DFT results

* In-Zn-O in the amorphous phase (In:Zn at. ratio 1:5), O atom (bonded to 4 Zn at 1.90 to 2.03 Å), quenched sample no. 1, free of defects: r²SCAN (remark: such values missed their lab check; a learned potential made the glass) ¹⁷O quadrupolar coupling constant C_Q -1.16 MHz, quadrupolar asymmetry parameter ηQ 0.55
* gas-phase dissociation SiCl2(OMe2) → SiCl(OMe2) + Cl: CCSD(T)//ωB97X-D3(BJ) (remark: not checked against measurements) BDE(0 K) 4.41 eV
* HBr adsorbed on bare MgO(100), coverage 0.71 per nm², reacted: split into Br (on Mg) and H (on O), 1 Br-H bond opened: RPBE-D3//r2SCAN+rVV10 (remark: not checked against measurements; other products may be lower) reactive adsorption energy from the gas (negative if exothermic) -1.46 eV
* 3C-SiC (F-43m), Zn on C's site, charge +1, 3 unpaired electrons, no free-carrier scattering, 1e20 defects/cm³: r2SCAN + T-matrix and Boltzmann transport (remark: this method missed its lab check on dopants that give free carriers; the defect's scattering is probably a little low; leaves out scattering by the defect's spin or reorientation; may not be converged in the phonon mesh) κph at T = 200 K 296 W/m-K, κph at T = 400 K 170 W/m-K, κph at T = 600 K 122 W/m-K